Computed values

When the (111) facet of AuSn₂ (Fm-3m, no. 225) (t_film = 11.6 Å) is calculated with GGA-PBEsol, the mean nearest-neighbor separation is 2.860 Å, the height difference between the highest and lowest nuclei in the film is 9.474 Å and the minimum distance between any two atoms is 2.839 Å.